First-principles data

According to SevenNet-l3i5 (machine-learned potential), Bi1 La3 Se2 (P-3m1, trigonal) has a G<sub>VRH</sub> of 25.23 GPa, a polycrystalline Young's modulus (Hill) of 66.57 GPa, a single-crystal elastic constant C11 of 92.41 GPa, a single-crystal elastic constant C12 of 36.99 GPa, a single-crystal elastic constant C13 of 53.64 GPa and a single-crystal elastic constant C33 of 80.19 GPa.

According to EAM (force field), ordered TiMo<sub>0.5</sub>W<sub>0.5</sub>Ag<sub>3</sub>Al<sub>3</sub> (Fmmm, orthorhombic) has a G<sub>VRH</sub> of 25.95 GPa, a polycrystalline Young's modulus (Hill) of 71.39 GPa, a maximum phonon frequency at Γ (simulation cell) of 272.3 cm-1, a ΔH<sub>mix</sub> relative to TiMoAg<sub>3</sub>Al<sub>3</sub> (Pmmm) and TiWAg<sub>3</sub>Al<sub>3</sub> (Pmmm) of -0.495 meV atom⁻¹, a Poisson's ratio from the Hill-averaged bulk and shear moduli of 0.376 and a longitudinal sound velocity v<sub>l</sub> (polycrystalline) of 4.267 km s⁻¹.